First-principles data

- C<sub>10</sub>H<sub>12</sub>Br<sub>4</sub>N<sub>2</sub>Pb (No. 12): r2SCAN+rVV10 principal EFG component V<sub>zz</sub> at the N site 2.03 ×10²¹ V/m², EFG asymmetry parameter η at the N site 0.24, unsigned quadrupole coupling constant (QCC) of N 1.00 MHz, highest-frequency N NQR line 0.810 MHz, principal EFG component V<sub>zz</sub> at the Pb site -2.98 ×10²¹ V/m², EFG asymmetry parameter η at the Pb site 0.40